{"formula": "bare ruthenium(0001)", "case": "reaction C3H7O* → C3H6 + O* + H* at a full inhibitor layer of isopropanol (bound by iPrOH → C3H7O* + ½ H2; 3.8 per nm²), 1.57 nm² of surface per supercell", "xc": "transition-state theory on r2SCAN+rVV10", "remark": "this method missed its lab check on layers' densities and losses; the saddle may be that of another motion; with estimated vibrations", "log10 of the prefactor of the forward reaction in s⁻¹ (250 °C)": 13.3, "log10 of the rate constant of the forward reaction in s⁻¹ (250 °C)": 3.0}